Simulation summary

Task: estimate the MACE-MPA-0 (machine-learned potential) result for trigonal In₂Al₄As₅Bi (P3m1) ((0001)-plane biaxial strain: -2.25%).
Answer: volume 26 Å³ per atom

Q: What does LAK give for monoclinic Pt₅Ni₃Si₄ (C2) (remark: doubtful: it includes the strain energy of another functional's geometry)?
A: The formation energy is -0.6 eV per atom.

Q: What does PBEsol give for Eu3Sn2Se2Te3 (C2/m) (on the lattice of Cd3Sn2Se2Te3)?
A: The mean distance to the nearest neighbour is 2.916 Å and the mean distance from the Eu site to its 6 nearest neighbours is 2.980 Å.

Q: What does LDA give for tetragonal Zr₂GeBiTe₂ (P4̄m2)?
A: The reflectance at 589 nm is 49.55 %, the refractive index at 589 nm is 3.991, the extinction coefficient at 589 nm is 2.595, the refractive index at 193 nm is 1.183 and the extinction coefficient at 193 nm is 2.339.